Calculated properties

HSE06 run on ScZn2Sb (space group I4/mmm), on the lattice of ScAu2Sb finished: DOS near E_F (about ±0.2 eV) = 0.559 states/eV per atom, average Fermi velocity = 6.928 10⁵ m/s
HSE06 run on Mn3Rh (space group Pm-3m) finished: DOS near E_F (about ±0.2 eV) = 0.655 states/eV per atom, average Fermi velocity = 5.736 10⁵ m/s
HSE12s run on 3R-NbSe2, -0.5% biaxial strain in the (0001) plane finished: DOS near E_F (about ±0.2 eV) = 0.755 states/eV per atom, average Fermi velocity = 2.820 10⁵ m/s
r²SCAN run on HfTi2Ag3 (space group No. 123), on the lattice of HfTi2Zn3 finished: DOS near E_F (about ±0.2 eV) = 0.600 states/eV per atom, DOS spin polarization near E_F = 0.03 %, maximum atom-resolved spin moment = 0.864 μ_B
r2SCAN+rVV10+SOC run on PbGe7 (space group No. 121) finished: DOS near E_F (about ±0.2 eV) = 0.023 states/eV per atom
revTPSS run on CsCo2P2 (space group No. 139), +1.6% uniaxial strain along [001] finished: DOS near E_F (about ±0.2 eV) = 0.455 states/eV per atom
PBEsol run on Ta3Cu2Al3 (space group No. 156) finished: DOS near E_F (about ±0.2 eV) = 0.420 states/eV per atom, shear modulus (VRH average) = 55.47 GPa, Young's modulus (Voigt–Reuss–Hill average) = 146.3 GPa, C11 = 221.6 GPa, C12 = 130.6 GPa, C13 = 58.11 GPa
LDA run on WPt2 (space group No. 139) finished: DOS near E_F (about ±0.2 eV) = 0.532 states/eV per atom, average Fermi velocity = 2.497 10⁵ m/s
HSE06 run on Ca2PdCuN2 (space group No. 47) finished: DOS near E_F (about ±0.2 eV) = 0.188 states/eV per atom
HSE06 run on MgZr3Ir2NiAl2 (space group Amm2) (remark: doubtful: it relaxed to a cell whose proportions differ from the given one's by over 8%) finished: DOS near E_F (about ±0.2 eV) = 0.444 states/eV per atom
HSE06+D3(BJ) run on MoSnS2Se2 (space group P-6m2) finished: DOS near E_F (about ±0.2 eV) = 0.183 states/eV per atom
PBEsol run on Ru2Pt3 (space group No. 166), +1.6% biaxial strain in the (0001) plane finished: DOS near E_F (about ±0.2 eV) = 1.119 states/eV per atom, energy relative to the unstrained structure = 13.79 meV atom⁻¹, mean in-plane normal stress in the tension-positive convention = 9.085 GPa